Calculated properties

SZr in I41md / r2SCAN / calculated band-gap energy: 0.17 eV [observed: SZr (NaCl type, Fm-3m): band gap = 0 eV (a metal, no gap)]
Ca2NaO4Rh in Cmmm / r2SCAN / avg. Bader vol. (Na): 8.2 Å3 / avg. Bader vol. (Ca): 11.0 Å3 / avg. Bader vol. (Rh): 13.2 Å3 / avg. Bader vol. (O): 13.6 Å3
C2H8Co2O8P2 in P21/c / r2SCAN+rVV10 / bulk-to-shear modulus ratio: 2.91 / speed of sound (longitudinal): 5.25 km s⁻¹ / transverse wave speed c_T: 2.55 km s⁻¹ / mean sound velocity v_m: 2.86 km s⁻¹ / θ_D: 408 K / minimal lattice thermal conductivity (k_min): 1.3 W m-1 K-1
Ir2Ni in Immm / r2SCAN / B_0: 330 GPa